Formula; Space group; Case; Functional; Result
Ta2ZrB6; P63/mmc, #194; compare: mixture; RPBE; "RPBE equilibrium volume 9.66 A^3/atom; RPBE enthalpy of formation ΔH_f at 0 K -0.765 eV/atom"
CdSO4; I41/a, #88; -; HSE; theoretical minimum direct band gap 5.26 eV
NaSnC3; P-3m1; -; r2SCAN+rVV10; volume per atom 17 A^3/atom
La2CuAuGa4; Amm2; -; r2SCAN+rVV10; bulk elastic modulus 89 GPa